Crystal, Case, Functional, Remark, Result
Si0.5Ge0.5(100)(2×1) with one H per dimer atom, "etch step (*Ge)2(*SiH)GeH + H(g) → (*Ge)2GeH2 + *SiH• (H• breaking the Ge-Si dimer bond, from the Ge side), 1.22 nm² surface cell", ωB97M-V//r²SCAN+rVV10, not checked against measurements; one random arrangement of the alloy, reaction energy (from the separated reactants to the product) -1.14 eV
vitreous TiO2, "reaction Ti-O + H2O → Ti-OH + H-O of one molecule with one Ti-O bond, breaking one 1.92 Å bond, chosen for its low saddle-point energy, between an attacked Ti with 5 O ligands and a leaving O linking 3 Ti at 105° and 114° to the bond", r²SCAN+rVV10, this method missed its lab check on reaction energies; a learned potential made the glass; other bonds change too; the search is unsure in glasses with a metal; the attacked bond doesn't fully break, "reaction energy (from the free gas and the empty glass, negative if favourable) -0.62 eV"
Ru(CH2CHCHCH2) + O → Ru(CH2CHCCH2) + OH reaction with all species adsorbed on Ru(10-15), -, optB88-vdW//rev-vdW-DF2, this method puts whole depositions too far uphill, reaction energy (each species adsorbed separately) 0.57 eV
the reaction COH* → OH* + C* on Rh(111) precovered with 6.0 O per nm², 1.01 nm² cell, RPBE//rev-vdW-DF2, not checked against measurements, reaction energy (each species adsorbed separately) 1.30 eV
the reaction CH3F* → CH3* + F* on Mo/N-terminated β-Mo2N(001), -, optB88-vdW//rev-vdW-DF2, not checked against measurements, reaction energy (each species adsorbed separately) -1.88 eV
the reaction PF* → F* + P* on Ni/Si-terminated NiSi(111), -, r²SCAN+rVV10//rev-vdW-DF2, not checked against measurements, reaction energy (each species adsorbed separately) -1.90 eV
the reaction HCHO* → HCO* + H* on Al-terminated γ-TiAl(110), -, rev-vdW-DF2, not checked against measurements, reaction energy (each species adsorbed separately) -0.01 eV
Mo(110) (clean surface), "reaction MoO2Cl2 → MoO2Cl* + Cl* at a full inhibitor layer of (diethylamino)trimethylsilane (bound by SiMe3(NEt2) → C4H10N* + SiC3H9*; 1.3 per nm²), less one molecule per cell,, 1.54 nm² supercell", rev-vdW-DF2//r²SCAN+rVV10, not checked against measurements, reaction energy (from the separated reactants to the adsorbed products) -5.26 eV
dissociation step *CH3C → *CH3 + *C on the (110) facet of IrAl terminated by both Al and Ir, -, r²SCAN+rVV10//rev-vdW-DF2, not checked against measurements, reaction energy (each species adsorbed separately) 1.20 eV
elementary step acac* → CH3C(O)CHC(CH2)O* + H* on CoSi(100) terminated by both Co and Si, acac: acetylacetonate, optB88-vdW//rev-vdW-DF2, not checked against measurements, reaction energy (each species adsorbed separately) 0.09 eV
fragmentation of adsorbed CHCHC into CHC and CH adspecies on Al-terminated RuAl(100), -, optB88-vdW//rev-vdW-DF2, not checked against measurements, reaction energy (each species adsorbed separately) 1.08 eV
H-covered Si(001)-2×1 with rebonded SB steps, "reaction SiHSiH3(g) + H* → SiH2(SiH3)* (insertion in a surface bond) at a surface Si atom that is rebonded to a step, 4.73 nm² cell", r²SCAN+rVV10, not checked against measurements; a structure isn't fully relaxed, reaction energy (from the separated reactants to the product) -3.04 eV
the reaction SiHCl2* → SiHCl* + Cl* on Ni-terminated δ-Ni2Si(100) (axes b < a < c), -, rev-vdW-DF2, not checked against measurements, reaction energy (each species adsorbed separately) -0.06 eV
CHCHCHC* dissociation to CCHCHC* + H* at the (111) surface of iridium, -, rev-vdW-DF2, not checked against measurements, reaction energy (each species adsorbed separately) -0.28 eV
non-crystalline Al2O3 with 7.2 surface OH groups per square nanometer, "reaction O-H* + MoO2Cl2 → O-MoO2Cl* + HCl at a full inhibitor layer of butanoic acid (bound by nPrCOOH + OH* → C4H7O2* + H2O; 4.5 per nm²), 1.11 nm² supercell", r²SCAN+rVV10, not checked against measurements; one patch of a glass that a learned potential made; the slab has a lower form, reaction energy (from the separated reactants to the separated products) 1.18 eV
reaction C2H2* → 2 CH* on Mo/Si-terminated tetragonal MoSi2(110), -, r²SCAN+rVV10//rev-vdW-DF2, not checked against measurements, reaction energy (each species adsorbed separately) -1.08 eV
"Ti(CH2)(CH3)(a) → Ti(CH3)(a) + CH2(a), TiN(100), N/Ti termination", -, RPBE//rev-vdW-DF2, this method puts whole depositions too far uphill, reaction energy (each species adsorbed separately) 2.07 eV
hydroxylated monoclinic ZrO2(-111) with 4.5 bridging OH nm⁻², "reaction O-H* + Zr(NMe2)4 → O-Zr(NMe2)3* + HNMe2 (Zr(NMe2)4 = tetrakis(dimethylamido)zirconium) at a full inhibitor layer of (dimethylamino)trimethylsilane (bound by SiMe3(NMe2) + H* → SiC3H9* + C2H7N; 3.0 per nm²), less one molecule per cell,, 1.33 nm² supercell", rev-vdW-DF2//r²SCAN+rVV10, not checked against measurements, reaction energy (from the separated reactants to the adsorbed products) -1.43 eV; reaction energy (from the separated reactants to the separated products) -0.81 eV
SiClF(ads) → SiCl(ads) + F(ads) on Si-terminated NiSi2(111), -, rev-vdW-DF2, not checked against measurements, reaction energy (each species adsorbed separately) -0.16 eV
the reaction SiHBr2* → SiBr2* + H* on Si-terminated NbSi2(10-12), -, RPBE//rev-vdW-DF2, not checked against measurements, reaction energy (each species adsorbed separately) -0.18 eV
"hydroxylated (-111) surface of monoclinic HfO2, bearing 2.3 terminal and 2.3 bridging OH groups per square nanometre", "reaction O-H* + O-Hf(OMe)3* → (O)2Hf(OMe)2* + MeOH (later ligand exchange; following O-H* + Hf(OMe)4 → O-Hf(OMe)3* + MeOH; the grafted Hf is bonded to two O of the surface), 1.31 nm² surface cell", ωB97M-V//r²SCAN+rVV10, not checked against measurements, "reaction energy (to the separated products) 3.71 eV; reaction energy (to the separated products, at the best site found) 2.26 eV; reaction energy (to the adsorbed products, before desorption) 2.00 eV; desorption energy of the gaseous product 1.71 eV"
the reaction cyclo[CH2CH2CH2CH2CHCH]* → cyclo[CH2CH2CH2CHCHCH]* + H* on Ru/Si-terminated CsCl-type RuSi(110), -, rev-vdW-DF2, not checked against measurements, reaction energy (each species adsorbed separately) 0.30 eV
H-passivated Ge(001)-(2×1), "reaction C (second layer) + Ge (top layer) → C (top layer) + Ge (second layer) (direct exchange between the top two layers; the two bonded atoms swap places directly, with no adatom or vacancy to help), 2.56 nm² surface cell", HSE06-D3(BJ)//r²SCAN+rVV10 with a ωB97M-V cluster correction, not checked against measurements, reaction energy -0.90 eV
amorphous WO3 with 4.1 OH per nm² (a model of tungsten's native oxide), "reaction C3H9Si* + H2 → C3H10Si + H* at a full inhibitor layer of (dimethylamino)trimethylsilane (bound by SiMe3(NMe2) + H* → SiC3H9* + C2H7N; 2.7 per nm²), 1.46 nm² cell", HSE06-D3(BJ)//r²SCAN+rVV10, r2SCAN+rVV10 missed its lab check on layers' densities and losses; one patch of a glass that a learned potential made, reaction energy (from the separated reactants to the adsorbed products) 1.09 eV; reaction energy (from the separated reactants to the separated products) 1.56 eV; desorption energy of the gaseous product 0.47 eV
CH3CH2OH + O → CH3CH2O + OH reaction with all species adsorbed on W(110), -, rev-vdW-DF2, not checked against measurements, reaction energy (each species adsorbed separately) -0.24 eV
surface step BHOC(CH3)(CHC(CH3)(O))* → BOC(CH3)(CHC(CH3)(O))* + H* on the Cu(111) surface, -, r²SCAN+rVV10//rev-vdW-DF2, not checked against measurements, reaction energy (each species adsorbed separately) -0.01 eV
reaction Ni(tmeda)Cl* + AlH3Cl* → NiH(tmeda)Cl* + AlH2Cl* on Al/Ni-terminated NiAl(110), tmeda: tetramethylethylenediamine, RPBE//rev-vdW-DF2, this method puts whole depositions too far uphill, reaction energy (each species adsorbed separately) -0.35 eV
surface reaction SiH4_ads + I_ads → SiH3_ads + HI_ads on Si-terminated TaSi2(10-12), -, rev-vdW-DF2, not checked against measurements; the surface itself rearranges, reaction energy (each species adsorbed separately) 1.24 eV
SiClF2* → SiF2* + Cl* step on the Si-terminated PtSi(011) slab (axes b < a < c), -, rev-vdW-DF2, not checked against measurements, reaction energy (each species adsorbed separately) -0.30 eV
Ta(110) with 3.3 Cl/nm² on the terrace, "etch step *TaCl4 + *Cl → TaCl5(g) (the Ta is an adatom, and takes Cl from the terrace), 1.23 nm² surface cell", r²SCAN+rVV10, not checked against measurements; its electronic state is in doubt, reaction energy (to the adsorbed product in its lowest form found) 0.94 eV; desorption energy of the gaseous product (from its lowest adsorbed form found) 4.99 eV
porous OSG (SiCOH) network of composition Si27C18O45H54 with three Si atoms for every two methyl groups, "reaction Si-CH3 + NH3 → Si-NH2 + CH4 of one molecule with one Si-CH3 bond, for one representative 1.84 Å Si–C bond, attacked Si coordinated by 3 O and 1 C, leaving C by 3 H and 1 Si, at 109°, 111° and 112° to the breaking bond", PBE0-D3(BJ) on r²SCAN+rVV10 geometries, the same calculation in r2SCAN+rVV10 missed its lab check on reaction energies; the glass is a bond-switching model, "reaction energy (from the free gas and the empty glass, with the by-product removed to the gas, negative if favourable) -0.59 eV"
Al(N(CH3)2)F(ad) dissociation to AlF(ad) + N(CH3)2(ad) over Al3Ti(110) with Al termination, -, rev-vdW-DF2, this method puts whole depositions too far uphill, reaction energy (each species adsorbed separately) 0.42 eV